Q: What does RPBE-D3(0) on r2SCAN+rVV10 geometries give for one CO2 molecule on free-standing monolayer h-BN with a ten-atom hole (two fused rings) whose 8 rim atoms each carry one H (the relaxed defect's two sides differ, and one is called the upper) (remark: r2SCAN+rVV10 missed its lab check on the few such cases measured; partly strain, at r2SCAN+rVV10's lattice constant)?
A: The barrier to pass through the sheet from its physisorption well on the upper side is 0.141 eV.